{"formula": "atomic F adsorbed on W(110), with half a layer of O in threefold hollows (2×1)", "case": "coverage 0.88 per nm²", "xc": "vdW-DF2", "shortest F-W bond length between adsorbate and surface [Å]": 2.13}